{"formula": "Hf6GaBi2", "sg": "P-62m", "xc": "r²SCAN+SOC", "electronic DOS in a window of about ±0.2 eV centered on the Fermi energy [states/eV per atom]": 0.317}
{"formula": "La₈GeTe₄S₃", "sg": "R3̄m, rhombohedral", "case": "neutral Te interstitial, vs. pure elements, 32 atoms/cell", "xc": "rev-vdW-DF2", "remark": "doubtful: it includes the strain energy of another functional's geometry", "defect formation enthalpy ΔH_f [eV]": 1.5}